Calculated properties

| crystal | symmetry | system | functional | remark | result |
|---|---|---|---|---|---|
| amorphous In-Ga-Zn-O (In:Ga:Zn = 3:1:1) | - | O atom (bonded to 2 In, 1 Ga and 1 Zn; 3.04 Å from the defect) at an O vacancy holding two H (charge 0; as two H on metals; the missing O was bonded to 1 In and 3 Zn; nearest metals Zn at 1.9 Å, Zn at 2.1 Å, In at 2.1 Å, Zn at 2.8 Å and Zn at 3.3 Å) | r²SCAN | not checked against measurements; a learned potential made the glass; with the core hole its sign may differ | initial-state O 1s binding-energy shift (relative to its element's mean in the defect-free film) 0.36 eV; initial-state O 1s binding-energy shift (relative to the same atom without the defect) -0.03 eV |
| amorphous In-Ga-Zn oxide (In:Ga:Zn = 2:2:1) | - | O atom (bonded to 2 Ga and 1 Zn; 3.12 Å from the defect) at interstitial H (charge +1; as a hydroxyl; nearest metals Ga at 2.3 Å, Ga at 2.5 Å, Ga at 2.6 Å, In at 2.7 Å and In at 3.5 Å) | LAK on r²SCAN geometries | such values missed their lab check; a learned potential made the glass; includes a lasting rearrangement of the glass; the sign means little, as η is near 1 | quadrupole coupling C_Q of ¹⁷O 4.04 MHz |
| conversion of NH3* + O* to NH2* + OH* on the Si-terminated (011) slab of RhSi in the MnP structure (unit cell with b < a < c) | - | - | optB88-vdW//rev-vdW-DF2 | the same calculation in rev-vdW-DF2 missed its lab check; a lower minimum lies just before the saddle; the top lies below the separated reactants or products | activation barrier from the separately adsorbed reactants -0.61 eV |
| HfO2/SiO2 on a (001)-oriented silicon substrate | - | Si atom (bonded to 1 H at 1.46 Å and 3 O at 1.61 to 1.62 Å; bonded to the added H; 2.9 Å into the amorphous SiO2 from the SiO2/HfO2 interface nearest the channel's upper face) at interstitial H (charge -1; 2.2 Å into the amorphous SiO2 from the Si/SiO2 interface at the channel's upper face) in a stack | HSE06 ΔSCF | atoms' shifts narrowly missed their lab check; one small model of the interface; includes a wider rearrangement of the stack; the frozen core made Si's shifts 12% too large in test molecules; includes this model's interface dipole | core-level Si 2p binding-energy shift (relative to the mean line inside the Si without the defect) 2.99 eV |
| the reaction RuO4* → RuO3* + O* on Al-terminated RuAl(100) precovered with 2.8 CH3CH(CH2)CH3 per nm² | - | 1.07 nm² cell | RPBE//rev-vdW-DF2 | the barrier may be too high, as the path starts above the reactants' lowest state; no saddle, and the path may rise further | energy of the proposed path's top relative to the gas-phase reactant -4.40 eV |
| otherwise H-covered Si(001)-2×1, with its top two layers of Ge | - | reaction B2H6(g) → BH3* + BH3(g) (dissociative adsorption) at the two atoms of one dimer (bare Ge and bare Ge), 2.36 nm² cell | HSE06-D3(BJ)//r²SCAN+rVV10 | r2SCAN+rVV10 missed its lab check on barriers; a lower path may exist; the products lie above the transition state; the saddle covers only part of the step | activation barrier (from the adsorbed state) 0.56 eV; transition-state energy (relative to the separated reactants) 0.13 eV; overall barrier (largest rise from any state to a later one, desorption included) 1.10 eV |
| clean Cu(111) | - | reaction Ru(EtCp)(NC4H4) → Ru(NC4H4)* + EtCp* (Ru(EtCp)(NC4H4) = (ethylcyclopentadienyl)(pyrrolyl)ruthenium), 0.88 nm² cell | rev-vdW-DF2//r²SCAN+rVV10 | r2SCAN+rVV10 missed its lab check on barriers; crowded by its periodic images; the saddle may be that of another motion | transition-state energy (relative to the separated reactants) 1.19 eV |
| H-terminated Si(100)-(2×1), one H per dimer atom | - | etch step (*Si)SiF3 + H2O(g) → *SiH + SiF3(OH)(g) (H2O breaking the last Si-Si back bond; once the site has reacted with 2 HF), 1.18 nm² cell | ωB97M-V//r²SCAN+rVV10 with a CCSD(T) cluster correction | r2SCAN+rVV10 missed its lab check on barriers | activation barrier (from the adsorbed state) 1.72 eV; transition-state energy (relative to the separated reactants) 1.45 eV; reverse barrier (from the adsorbed products) 2.99 eV; overall barrier (largest rise from any state to a later one, desorption included) 1.72 eV |
| HfZrO4 | Pc | vacancy of O next to interstitial H, polar orthorhombic phase, Hf and Zr in alternate (001) planes, charge -2, spin 1/2, on the O site with 1 Hf and 2 Zr at a mean 2.11 Å, about C1 symmetry, nucleus: Zr with 1 H at 1.99 Å and 6 O at 2.12 to 2.48 Å, with the most spin | PBEsol on HSE06 geometries | - | net spin on the atom (in its Voronoi cell) 0.327 electrons |
| P42/nmc-phase Hf0.5Zr0.5O2 whose cation sites are 6.25% La and whose O sites are 1.56% vacant, the vacancies compensating the dopant | - | clamped to the polar phase's (111) plane at -2% biaxial strain, in its own lowest orientation, one quasi-random Hf15Zr15La2O63 cell | HSE06 on r²SCAN+rVV10 geometries | not checked against measurements; the tetragonal cell is distorted, and is tetragonal only on average | highest filled level relative to the polar Pca21 film's (aligned at the anions) -0.06 eV; lowest empty level relative to the polar Pca21 film's (aligned at the anions) 0.50 eV |
| Ag5Pb2O6 | P-31m | r2SCAN structure | HSE06 + Boltzmann transport with a constant mean free path | not checked against measurements | transverse orbital magnetoresistance Δρ/ρ (averaged over three axes, with field times mean free path at 100 T nm) 0.14 %; transverse orbital magnetoresistance Δρ/ρ (averaged over three axes, with field times mean free path at 1000 T nm) 10 %; longitudinal orbital magnetoresistance Δρ/ρ (averaged over three axes, with field times mean free path at 100 T nm) 0.008 %; longitudinal orbital magnetoresistance Δρ/ρ (averaged over three axes, with field times mean free path at 1000 T nm) 0.37 % |
| orthorhombic YRhGa | Pnma | r2SCAN structure, axes b < a < c | PBEsol + Boltzmann transport with a constant mean free path | the same calculation in r2SCAN missed its lab check; so anisotropic that a polycrystal's value can lie far from the mean | ordinary weak-field Hall coefficient at 295 K (negative if electron-like) (field along a) 4.84 ×10⁻¹⁰ m³/C; ordinary weak-field Hall coefficient at 295 K (negative if electron-like) (field along b) -9.29 ×10⁻¹⁰ m³/C; ordinary weak-field Hall coefficient at 295 K (negative if electron-like) (field along c) 3.74 ×10⁻¹⁰ m³/C; ordinary weak-field Hall coefficient at 295 K (negative if electron-like) (averaged over directions) -0.239 ×10⁻¹⁰ m³/C |
| amorphous HfO2 on amorphous SiO2 | - | O atom (bonded to 2 Si at 1.62 to 1.69 Å and 1 Hf at 2.40 Å; 2.5 Å from the defect's centre; 0.8 Å into the amorphous SiO2 from the interface) at an O vacancy with added F (charge +1; 0.1 Å into the amorphous HfO2 from the interface) in a stack | PBEsol ΔSCF on HSE06 geometries | atoms' shifts narrowly missed their lab check; one small model of the interface; includes this model's interface dipole | core-level O 1s binding-energy shift (relative to the mean line inside the amorphous HfO2 without the defect) 2.85 eV; initial-state part of the O 1s shift (relative to the mean line inside the amorphous HfO2 without the defect) 1.55 eV; final-state (screening) part of the O 1s shift (relative to the mean line inside the amorphous HfO2 without the defect) 1.30 eV |
| gas-phase dissociative ionization e⁻ + HCOOMe → CH2OCHO + H⁺ + 2 e⁻ | - | parent molecule: methyl formate | r²SCAN-D4//ωB97X-D3(BJ) | - | thermochemical threshold energy at 0 K 17.58 eV |
| gaseous GeMe3(CH2tBu) | - | name: trimethyl(neopentyl)germane | PBE0-D3(BJ)//ωB97X-D3(BJ) | not checked against measurements | vertical ionization energy 9.18 eV; adiabatic ionization energy 8.27 eV |
| amorphous In-Ga-Zn-O (In:Ga:Zn = 2:1:1) | - | In atom (bonded to 5 O; 3.71 Å from the defect) at interstitial H (charge +1; as a hydroxyl; nearest metals In at 2.7 Å, In at 2.7 Å, In at 2.8 Å, In at 3.2 Å and Ga at 3.4 Å) | r²SCAN | such values missed their lab check, which had only other elements; a learned potential made the glass | quadrupole coupling C_Q of ¹¹⁵In 169 MHz; field-gradient asymmetry η 0.50 |